We ran scalar-relativistic CCSD(T) on a two-atom system of uncharged Br and La in free space (lowest electronic state found, head-on collision, vs. center-of-mass energy) (remark: not checked against measurements) and found that its minimum approach distance at an energy of 1 eV is 2.014 angstrom, its minimum approach distance at an energy of 3 eV is 1.943 angstrom, its minimum approach distance at an energy of 10 eV is 1.782 angstrom, its minimum approach distance at an energy of 30 eV is 1.553 angstrom, its minimum approach distance at an energy of 100 eV is 1.241 angstrom and its minimum approach distance at an energy of 300 eV is 0.948 angstrom.